Within rev-vdW-DF2, the band of the skeletal bend at CH bonded to two C and Hf (the lower in wavenumber of 2 such; 4 modes per cell) at the reacting site after the step O-H* + HfCp2Cl2 → O-Hf(C5H5)2Cl* + HCl on SiO2(101) (α-cristobalite, 4.9 single silanols/nm²) (supercell cross-section 1.6 nm²) (remark: such values missed their lab check in r2SCAN+rVV10; the product may have lower forms) is found to have a harmonic wavenumber (intensity-weighted mean) of 606 cm-1. La replacing Hf (La_Hf) in ferroelectric orthorhombic hafnia (spin-polarized, total moment 3 μB at charge state +2 and 2 μB at charge state +1) was studied in DD-r2SCAN (remark: the same atoms are lower as another defect; the spin is unsure; such values missed their lab check), where its vertical emission energy if radiative (electron capture at charge +2) equals 4.55 eV and its vertical photoionization energy (hole release from charge +2) equals 2.33 eV.